r2SCAN meta-GGA gives Hf3Ni2Zn3 (P-62m) a DOS at E_F with SOC of 0.81 per eV per atom and an atomization energy per atom with SOC of 4.31 eV/atom.
r2SCAN meta-GGA gives Ca2Au3In6 (P-62m) a DOS at the Fermi level of 0.31 per eV per atom.